Compound & Symmetry & Functional & E − E(Imma ordering) [meV atom⁻¹] \\
\hline
Pb$_2$SeTe & Fd$\bar{3}$m & PET-OMAD-S (machine-learned potential) & -12.87 \\